DFT results

[r²SCAN] S₁₂TeY₆ (R3̄, rhombohedral): ρλ product along the least favorable axis = 417 ×10⁻¹⁶ Ω m²
[r²SCAN] LiCeZr2N4 (Cmcm): ρλ product along the least favorable axis = 130 ×10⁻¹⁶ Ω m²
[r²SCAN] Al₃Ca₄Sn (Pmm2, orthorhombic): ρλ product along the least favorable axis = 56.8 ×10⁻¹⁶ Ω m²
[r²SCAN] CaLa2Cu4Si4 (Immm): ρλ product along the least favorable axis = 48.1 ×10⁻¹⁶ Ω m²
[r²SCAN] MgNb4S8 (P63/mmc): ρλ product along the least favorable axis = 273 ×10⁻¹⁶ Ω m², spin polarization of the current = 69 %
[r²SCAN] In₄Mg₃Sn (C2/m, monoclinic): ρλ product along the least favorable axis = 12.8 ×10⁻¹⁶ Ω m²
[r²SCAN] Al₂RhV (P4/mmm, tetragonal): ρλ product along the least favorable axis = 28.5 ×10⁻¹⁶ Ω m²
[r²SCAN] AgAuIn₂Pd₂Zr₂ (P4̄m2, tetragonal): ρλ product along the least favorable axis = 17.6 ×10⁻¹⁶ Ω m²
[r²SCAN] As₃CuHf₂ (P4̄m2, tetragonal): ρλ product along the least favorable axis = 38.8 ×10⁻¹⁶ Ω m²
[r²SCAN] Ba₆In₃Mg (P2₁/m, monoclinic): ρλ product along the least favorable axis = 81.8 ×10⁻¹⁶ Ω m²
[r²SCAN] AlCuMg₃RhY₃ (P6̄, hexagonal): ρλ product along the least favorable axis = 27.1 ×10⁻¹⁶ Ω m²
[r²SCAN] Sr3Pd2Sn3 (Cmcm): ρλ product along the least favorable axis = 30.3 ×10⁻¹⁶ Ω m²
[r2SCAN+rVV10] SeSn₃Te₄Y₈ (R3̄m, rhombohedral): ρλ product along the least favorable axis = 31.7 ×10⁻¹⁶ Ω m²
[r²SCAN] Pt₂Rh₃Ru₄ (C2/m, monoclinic): ρλ product along the least favorable axis = 7.00 ×10⁻¹⁶ Ω m²
[r2SCAN+rVV10] InLa₂Sb₄ (P4̄m2, tetragonal): ρλ product along the least favorable axis = 114 ×10⁻¹⁶ Ω m²
[r²SCAN] Mo₂PdRh (P4/mmm, tetragonal): ρλ product along the least favorable axis = 12.6 ×10⁻¹⁶ Ω m²